{"compound": "Cs2GdGaO4", "space_group": "I-4", "method": "DFT-r2SCAN", "remark": "the magnetic order is undecided", "maximum on-site magnetic moment [Bohr magnetons]": 6.80, "net magnetization [T]": 0.48, "energy gain of the FM state over the most stable alternative spin configuration [meV per magnetic atom]": 0.0}
{"compound": "lithium nickel oxide LiNiO2", "space_group": "P2_1/c, no. 14", "method": "r2SCAN+U", "maximum on-site magnetic moment [Bohr magnetons]": 0.99, "net magnetization [T]": 0.00, "energy gain of the FM state over the most stable alternative spin configuration [meV per magnetic atom]": -3.4}
{"compound": "sodium iron oxide NaFeO3", "space_group": "Pmc2_1, no. 26", "method": "DFT-HSE06", "maximum on-site magnetic moment [Bohr magnetons]": 2.12, "net magnetization [T]": 0.00}
{"compound": "Br2CrCsI", "space_group": "P4/mmm, no. 123", "method": "r2SCAN+U+rVV10", "maximum on-site magnetic moment [Bohr magnetons]": 3.73, "net magnetization [T]": 0.29, "absolute DOS spin polarization at EF [%]": 100, "energy gain of the FM state over the most stable alternative spin configuration [meV per magnetic atom]": 87}
{"compound": "Ba3Fe2O6", "space_group": "Imm2", "method": "r2SCAN+U", "maximum on-site magnetic moment [Bohr magnetons]": 3.83, "net magnetization [T]": 0.00, "energy gain of the FM state over the most stable alternative spin configuration [meV per magnetic atom]": -8}
{"compound": "lanthanum manganese gallium oxide La2MnGaO6", "space_group": "C2/m, no. 12", "method": "DFT-r2SCAN", "maximum on-site magnetic moment [Bohr magnetons]": 3.23, "net magnetization [T]": 0.00, "energy gain of the FM state over the most stable alternative spin configuration [meV per magnetic atom]": -2}
{"compound": "intermetallic ZrMn3FePt5", "space_group": "Pm, no. 6", "method": "DFT-r2SCAN", "maximum on-site magnetic moment [Bohr magnetons]": 4.03, "net magnetization [T]": 0.00, "absolute DOS spin polarization at EF [%]": 0.0, "energy gain of the FM state over the most stable alternative spin configuration [meV per magnetic atom]": -76.4}
{"compound": "intermetallic Hf2IrAl3", "space_group": "P6_3/mmc, no. 194", "method": "DFT-r2SCAN", "maximum on-site magnetic moment [Bohr magnetons]": 0.30, "net magnetization [T]": 0.14, "absolute DOS spin polarization at EF [%]": 21, "energy gain of the FM state over the most stable alternative spin configuration [meV per magnetic atom]": 18}
{"compound": "NiAs-type MnO", "space_group": "P6_3/mmc, no. 194", "experiment": "MnO (Fm-3m): ordered moment 4.79 μB (for Mn)", "method": "DFT-r2SCAN", "maximum on-site magnetic moment [Bohr magnetons]": 4.13, "net magnetization [T]": 0.00, "energy gain of the FM state over the most stable alternative spin configuration [meV per magnetic atom]": -204}
{"compound": "magnesium cobalt telluride MgCoTe2", "space_group": "I-42d, no. 122", "method": "r2SCAN+rVV10", "maximum on-site magnetic moment [Bohr magnetons]": 2.29, "net magnetization [T]": 0.00, "energy gain of the FM state over the most stable alternative spin configuration [meV per magnetic atom]": -105}
{"compound": "intermetallic YMnNi", "space_group": "P6_3/mmc, no. 194", "method": "DFT-r2SCAN", "maximum on-site magnetic moment [Bohr magnetons]": 3.56, "net magnetization [T]": 0.74, "absolute DOS spin polarization at EF [%]": 34, "energy gain of the FM state over the most stable alternative spin configuration [meV per magnetic atom]": 45}
{"compound": "MnCuP", "space_group": "P-62m", "method": "DFT-PBE", "maximum on-site magnetic moment [Bohr magnetons]": 3.17, "net magnetization [T]": 0.00, "absolute DOS spin polarization at EF [%]": 0.0, "energy gain of the FM state over the most stable alternative spin configuration [meV per magnetic atom]": -139}